First-principles data

According to DFT-PBEsol, Ag2InAsS4 in #40 (remark: doubtful) has a conduction-band effective mass of 0.54 m_0.

According to HSE06+D3(BJ), C10H12Sb2O4 in #2 has a conduction-band effective mass of 1.64 m_0.

At the DFT-PBEsol level, Cu2ZnCdGa2S6 in P1 (+2.4% biaxial strain in the (001) plane) shows a conduction-band effective mass of 0.10 m_0.

At the DFT-PBEsol level, KHBr2 in I4/mcm (+4.5% shear strain between [001] and [100]) shows a conduction-band effective mass of 0.34 m_0.